DFT results

r2SCAN-D4//ωB97X-D3(BJ) predicts that the gas-phase dissociative electron attachment e⁻ + TeMe(NiPr2) → Te(NiPr2) + CH3⁻ (remark: not checked against measurements) has a 0 K thermochemical limit for the reaction of 1.90 eV.
HSE06 gives interstitial hydrogen in amorphous indium germanium oxide (In:Ge = 5:1) (155-atom supercell, sample 5, E_F at the CBM, referenced to ½H2) (remark: a learned potential made the glass; the activation energy is too high, to judge by measurements on In-Ga-Zn oxides) an E_f + E_m (lowest formation energy, long-range migration barrier), q = +1 of -0.32 eV.
r2SCAN on HSE06 geometries gives Mg on Hf's site next to N on O's site in HfZrO4 [Pc] (polar orthorhombic phase, Hf and Zr in alternate (001) planes, charge +2, spin 1/2, on the O site with 2 Hf and 1 Zr at a mean 2.11 Å, about C1 symmetry, nucleus: O with 2 Hf at 2.12 to 2.21 Å and 2 Zr at 2.13 to 2.29 Å, 2.56 Å from the atom with the most spin) a quadrupolar coupling constant χ of oxygen-17 of -1.34 MHz and a spin density integrated over the atom's Voronoi cell of 0.017 electrons.
rev-vdW-DF2 gives the reaction Mo(PF3)* → Mo* + PF3* on Si-terminated Mo5Si3(110) (remark: this method puts whole depositions too far uphill; a ligand is bound by another atom than usual) a reaction energy E_rxn, non-interacting separate adsorbates of 0.34 eV.
HSE06 ΔSCF on r2SCAN+rVV10 geometries gives an Al atom (bonded to 3 Cl, and to O of the surface) of intact adsorbed AlCl3 on hydroxylated (001) surface of monoclinic HfO2 with 7.6 bridging OH groups per nm² (surface concentration Γ = 0.95 nm⁻²) (remark: not checked against measurements; at best metastable, as a reacted form is lower) an Al 2p3/2 XPS peak shift in binding energy, referenced to Al with 3 bonded Cl neighbours in AlCl3 vapour of -2.71 eV.
transition-state theory with Eckart tunneling on r2SCAN-D4//ωB97X-D3(BJ) predicts that the gas-phase abstraction ScCp2Cl + CH3 → ScCp2 + CH3Cl (remark: not checked against measurements) has a log₁₀[k_∞(100 °C)/(cm³ molec⁻¹ s⁻¹)] of -30.5, a log₁₀[k_∞(200 °C)/(cm³ molec⁻¹ s⁻¹)] of -26.0, a log₁₀[k_∞(300 °C)/(cm³ molec⁻¹ s⁻¹)] of -23.1 and a log₁₀[k_∞(400 °C)/(cm³ molec⁻¹ s⁻¹)] of -21.2.
r2SCAN+rVV10 predicts that the reaction NH3(g) + CH3* → NH2* + CH4(g) (exchange with a surface group; the molecule's H atom bonds to the surface group's C atom, and the rest of the molecule stays on the surface) at a surface Ga atom on otherwise clean Al0.25Ga0.75N(10-10) surface (neighbouring N capped by H, 1.29 nm² simulation cell) (remark: not checked against measurements; a higher saddle may lie on the way; one random arrangement of the alloy; the barrier may be largely the molecule's release from another site; the saddle covers only a later part of the step; the saddle covers only part of the step) has a reverse barrier from the adsorbed products of 0.54 eV.
r2SCAN on r2SCAN+rVV10 geometries gives a surface O atom (bonded to H and 2 Zn; accepting an H bond from O; 0.2 Å above the adsorbate-free surface's top heavy atom) beside the adsorbed product of the step O-InEt2* + H2O → O-InEt(OH)* + C2H6 (earlier: InEt3 binds at O-H and loses Et as C2H6) on hydroxylated wurtzite ZnO(0001), with 5.6 bridging OH per nm² (coverage 0.92 per nm²) (remark: the slab has an unscreened polarization field; the product may have lower forms) a ground-state Bader charge of O of -1.27 e and a Bader charge of O with the core hole (hole charge included) of -0.81 e.